Calculated properties

Ta4Pb3O13 (R3m), Pt on the Ta site (Pt_Ta)
functional: r2SCAN, against HSE06's band edges
defect's donor level, below the conduction-band bottom: 3.31 eV
defect's acceptor level, above the valence-band top: 0.88 eV
defect's deepest level, from the nearer band edge: 1.01 eV

LuLi3I6 (C2/m), Te on the I site (Te_I)
functional: r2SCAN+rVV10, against HSE06's band edges
defect's donor level, below the conduction-band bottom: 3.35 eV
defect's acceptor level, above the valence-band top: 1.52 eV
defect's deepest level, from the nearer band edge: 1.52 eV

LaBS3 (Pna21), P on the S site (P_S)
functional: r2SCAN, against HSE06's band edges
defect's donor level, below the conduction-band bottom: 1.98 eV
dopant's acceptor level above the valence-band top: 1.49 eV
defect's deepest level, from the nearer band edge: 1.49 eV

ZnHTe (P3m1), H self-interstitial (H_i)
functional: r2SCAN, against HSE06's band edges
defect's donor level, below the conduction-band bottom: 0.78 eV
interstitial hydrogen's acceptor level above the valence-band top: 1.32 eV
defect's deepest level, from the nearer band edge: 0.78 eV

MgYLaBaPo5 (Cmc21), H interstitial (H_i)
functional: r2SCAN+rVV10, against HSE06's band edges
defect's donor level, below the conduction-band bottom: 0.59 eV
defect's acceptor level, above the valence-band top: 0.55 eV
defect's deepest level, from the nearer band edge: 0.55 eV

Ir2ZnSe4 (Fd-3m), H interstitial (H_i)
functional: r2SCAN, against HSE06's band edges
defect's donor level, below the conduction-band bottom: 0.85 eV
interstitial hydrogen's acceptor level above the valence-band top: 0.79 eV
defect's deepest level, from the nearer band edge: 0.79 eV

BaYI5 (P21/m), Te on I's site
functional: r2SCAN+rVV10, against HSE06's band edges
defect's donor level, below the conduction-band bottom: 2.27 eV
dopant acceptor level above the valence-band top: 1.21 eV
defect's deepest level, from the nearer band edge: 1.21 eV

gamma-cuprous iodide, H interstitial (H_i)
functional: r2SCAN, against HSE06's band edges
defect's donor level, below the conduction-band bottom: 2.59 eV
interstitial hydrogen's acceptor level above the valence-band top: 1.12 eV
defect's deepest level, from the nearer band edge: 1.12 eV

delafossite copper(I) aluminate (R-3m), H interstitial (H_i)
functional: r2SCAN+rVV10, against HSE06's band edges
defect's donor level, below the conduction-band bottom: 2.95 eV
interstitial hydrogen's acceptor level above the valence-band top: 2.44 eV
defect's deepest level, from the nearer band edge: 1.07 eV

thallium cadmium trichloride (TlCdCl3) (Pnma), Na on the Cd site (Na_Cd)
functional: r2SCAN+rVV10, against HSE06's band edges
defect's donor level, below the conduction-band bottom: 4.01 eV
dopant's acceptor level above the valence-band top: 0.62 eV
defect's deepest level, from the nearer band edge: 0.62 eV

ZrLa2S5 (Pnma), H interstitial (H_i)
functional: r2SCAN, against HSE06's band edges
defect's donor level, below the conduction-band bottom: 0.42 eV
defect's acceptor level, above the valence-band top: 1.45 eV
defect's deepest level, from the nearer band edge: 0.42 eV

Bi2Ca2Sr (P-3m1), H interstitial (H_i)
functional: r2SCAN, against HSE06's band edges
defect's donor level, below the conduction-band bottom: 0.90 eV
interstitial hydrogen's acceptor level above the valence-band top: 0.50 eV
defect's deepest level, from the nearer band edge: 0.50 eV

PdCaF4 (I4/mcm), Na on the Ca site (Na_Ca)
functional: r2SCAN, against HSE06's band edges
defect's donor level, below the conduction-band bottom: 3.43 eV
dopant's acceptor level above the valence-band top: 1.50 eV
defect's deepest level, from the nearer band edge: 1.50 eV

Pb3Br7 (C2/m), H interstitial (H_i)
functional: r2SCAN+rVV10, against HSE06's band edges
defect's donor level, below the conduction-band bottom: 1.49 eV
interstitial hydrogen's acceptor level above the valence-band top: 2.35 eV
defect's deepest level, from the nearer band edge: 1.47 eV

Cs3GaSe3 (P21/c), As on Se's site
functional: r2SCAN+rVV10, against HSE06's band edges
defect's donor level, below the conduction-band bottom: 2.49 eV
dopant acceptor level above the valence-band top: 1.48 eV
defect's deepest level, from the nearer band edge: 1.48 eV

Cu2AlRhO4 (R-3m), interstitial H
functional: r2SCAN, against HSE06's band edges
defect's donor level, below the conduction-band bottom: 1.56 eV
defect's acceptor level, above the valence-band top: 2.07 eV
defect's deepest level, from the nearer band edge: 1.20 eV